DFT results

With DFT (r2SCAN), we obtain for a neutral iron-site vacancy in FeUSi (Pnma) (24-atom simulation cell, with respect to the elemental phases) (remark: doubtful: it includes the strain energy of another functional's geometry) a formation energy of -0.7 eV.

With BEEF-vdW, we obtain for a neutral vanadium-site vacancy in VZnScO₄ (Imma) (28-atom simulation cell, with respect to the elemental phases) (remark: doubtful: it includes the strain energy of another functional's geometry) a formation energy of 3.2 eV.

With DFT-PBEsol, we obtain for a neutral Pd-on-Pt antisite in MgPtPdAg (Pmmm) (32-atom cell, from the pure elements) a formation energy of 0.0 eV.

With DFT-PBEsol, we obtain for a neutral Ga-on-Al antisite in Ga3Al2N2P3 (I-4m2) (50-atom cell, from the pure elements) a formation energy of 0.9 eV.

With DFT (LDA), we obtain for a neutral zirconium-on-titanium antisite (site 5 of 5) in Ti₆Zr₂Si₇Ge (Cm) (32-atom simulation cell, with respect to the elemental phases) (remark: doubtful: it includes the strain energy of another functional's geometry) a formation energy of -0.6 eV.

With DFT (r2SCAN), we obtain for a neutral niobium-on-cobalt antisite (next to 1 Co, 4 Nb and 7 Ru) in Ag₂Co₂Ru₅Nb₃ (Pm) (24-atom simulation cell, with respect to the elemental phases) (remark: doubtful) a formation energy of 0.4 eV.

Calculations on a neutral H interstitial in ScF3 (R-3c) (32-atom cell, Sc-rich) with r²SCAN-L (remark: doubtful: it includes the strain energy of another functional's geometry) yield a formation energy of 2.2 eV.

Calculations on a neutral aluminum-on-nickel antisite in AlCu₂Ni (I-4m2) (32-atom simulation cell, with respect to the elemental phases) with SevenNet-0 (machine-learned potential) yield a formation energy of 0.1 eV.

With PET-OMat-S (machine-learned potential), we obtain for a neutral phosphorus-site vacancy (next to 1 Ga and 3 In) in GaIn₄P₂As₃ (P1) (30-atom simulation cell, with respect to the elemental phases) a formation energy of 2.3 eV.

With LAK, we obtain for a neutral gallium-on-silicon antisite (site 2 of 2) in GaCuSi₂O₆ (R3) (40-atom simulation cell, with respect to the elemental phases) (remark: doubtful: it includes the strain energy of another functional's geometry) a formation energy of 1.6 eV.

With r²SCAN-L, we obtain for a neutral Hf vacancy (14-fold site) in Hf5Fe2Au (I4/mcm) (32-atom cell, from the pure elements) (remark: doubtful: it includes the strain energy of another functional's geometry) a formation energy of 2.0 eV.

With hybrid DFT (HSE06), we obtain for a neutral antimony-on-gallium antisite (next to 2 P and 2 Sb) in GaInPSb (Pmm2) (32-atom simulation cell, with respect to the elemental phases) (remark: doubtful: it includes the strain energy of another functional's geometry) a formation energy of 1.7 eV.

With r²SCAN+SOC, we obtain for a neutral boron-site vacancy in Zr₄BN₃ (Pm-3m) (32-atom simulation cell, with respect to the elemental phases) a formation energy of 0.8 eV.

Calculations on a neutral molybdenum-site vacancy (site 2 of 3) in AlMo₅Nb₆ (C2/m) (24-atom simulation cell, with respect to the elemental phases) with DFT (r2SCAN) yield a formation energy of 3.0 eV.

Calculations on a neutral Sc vacancy (site 4 of 5) in Sc12GaAl3 (P4/mmm) (32-atom cell, from the pure elements) with DFT (LDA) (remark: doubtful: it includes the strain energy of another functional's geometry) yield a formation energy of 1.8 eV.

With AM05, we obtain for a neutral oxygen-site vacancy (3-fold site) in MgC₂O₄ (P2₁/c) (28-atom simulation cell, with respect to the elemental phases) (remark: doubtful: it includes the strain energy of another functional's geometry) a formation energy of 5.3 eV.